First-principles data

We ran PBE on ZnCdIn2Al2O8 [Imm2] and found that its enthalpy of mixing ΔH_mix from the Imma end members CdInAlO4 and ZnInAlO4 is 9.846 meV/atom.